{"formula": "cubic Y2O3", "sg": "Ia-3", "case": "vacancy of O, charge +1, spin 1/2, about C1 symmetry, nucleus: Y with 5 O at 2.18 to 2.30 Å, 4.25 Å from the atom with the most spin", "xc": "HSE06", "remark": "hardly checked against measurements for such a metal; the orbital term is left out, and may be large; the isotropic part lacks core polarization", "principal ⁸⁹Y hyperfine value (smallest in size) [MHz]": -52.1, "principal ⁸⁹Y hyperfine value (middle in size) [MHz]": -52.5, "principal ⁸⁹Y hyperfine value (largest in size) [MHz]": -65.1}